1. Bi2Pd (I4/mcm): r²SCAN+rVV10 bulk modulus 87 GPa